DFT results

According to r2SCAN+SOC, Rb substituting for K in KNbO3 (Amm2) (1 in 6) has a substitution energy of 0.41 eV.